First-principles data

m-HfO2, B_i, overall spin moment 1 μB when the defect charge is +2, 0 μB when it is +1, metastable arrangement when it is +2
functional: hybrid DFT (HSE06)
remark: one charge is never the lowest (negative U); the host also self-traps holes; such values missed their lab check
emission FWHM at 0 K for hole capture in charge state +1: 0.58 eV

wurtzite GaN (P63mc), F on N's site next to a vacancy of Ga, net spin 1 μB at charge 0 and 0 μB at charge -1
functional: hybrid DFT (HSE06)
remark: such values missed their lab check
FWHM at 0 K of the luminescence from electron capture by a centre of charge 0: 0.43 eV
emission FWHM at 0 K for hole capture in charge state -1: 0.34 eV

beta-Si3N4, Nb_Si, spin-polarized, total moment 2 μB at charge state -1 and 1 μB at charge state -2
functional: HISS
remark: such values missed their lab check
emission FWHM at 0 K for hole capture in charge state -2: 0.65 eV

baddeleyite (ZrO2), Hg_Zr, overall spin moment 0 μB when the defect charge is 0, 1 μB when it is -1, metastable arrangement when it is -1
functional: HISS
remark: one charge is never the lowest (negative U); the host also self-traps holes; such values missed their lab check
emission FWHM at 0 K for hole capture in charge state -1: 0.48 eV

diamond cubic Si (Fd-3m), Nb on Si's site, net spin 1 μB at charge 0 and 2 μB at charge -1
functional: DD-r2SCAN
remark: such values missed their lab check
FWHM at 0 K of the luminescence from electron capture by a centre of charge 0: 0.07 eV
emission FWHM at 0 K for hole capture in charge state -1: 0.07 eV

α-Al2O3 (R-3c), P on O's site, net spin 1 μB at charge +4 and 0 μB at charge +3
functional: hybrid DFT (HSE06)
remark: it has rearranged away from the named sites; an unsure charge correction; such values missed their lab check
FWHM at 0 K of the luminescence from electron capture by a centre of charge +4: 0.71 eV
emission FWHM at 0 K for hole capture in charge state +3: 0.71 eV

4H-SiC (P63mc), vanadium (V, which isn't a vacancy) on Si's site, on the quasi-cubic site of Si, net spin 1 μB at charge 0 and 2 μB at charge -1
functional: HISS
remark: such values missed their lab check
FWHM at 0 K of the luminescence from electron capture by a centre of charge 0: 0.47 eV
emission FWHM at 0 K for hole capture in charge state -1: 0.46 eV

monoclinic InGaZnO4 (P2/m), V_O–V_O center, ordered cations, at the O sites with nearest neighbours 1 Ga + 3 In (d_avg = 2.15 Å) and 1 Ga + 3 In (d_avg = 2.15 Å), spin moment 1 μB in the +3 charge state and 0 μB in the +2 charge state
functional: HISS
remark: one charge is never the lowest (negative U); an unsure charge correction; such values missed their lab check
FWHM at 0 K of the luminescence from electron capture by a centre of charge +3: 0.39 eV
emission FWHM at 0 K for hole capture in charge state +2: 0.43 eV